Calculated properties

compound & case & theory & remark & κ_L (300 K, defect mass perturbation only) [W/m·K] \\
\hline
4H-SiC & F dopant on a C site (F_C), 4H polytype, off-center F on the hexagonal C site, charge state -1, free-carrier scattering neglected, defect concentration 1×10²⁰ cm⁻³, directionally averaged & PBEsol (partly with r2SCAN force constants) + T-matrix and Boltzmann transport & the same calculation in r2SCAN missed its lab check on dopants that give free carriers; from a small supercell, whose images affect the defect strongly & 412 \\